Crystal	Case	Functional	Result
WH4Cl2···AlH2Cl product complex formed by gas-phase ligand exchange between WH3Cl3 and AlH3	in the singlet electronic state	ωB97X-D3(BJ)	Mayer bond order of the shorter additional H-Al bond between the two reactants 0.35; d(H–Al) of the longer extra bond linking the two reactants 2.11 Å; MBO(H–Al) for the longer additional inter-reactant bond 0.13; Hirshfeld group charge Q of the atoms originating from the first reactant -0.21 e
pre-reaction complex of the gas-phase ligand exchange HfH3Cl + AlH3 → HfH4 + AlH2Cl	in the singlet electronic state	ωB97X-D3(BJ)	order of the additional hydrogen-aluminum bond between the two reacting species from Mayer analysis 0.61; Hirshfeld group charge Q of the atoms originating from the first reactant -0.11 e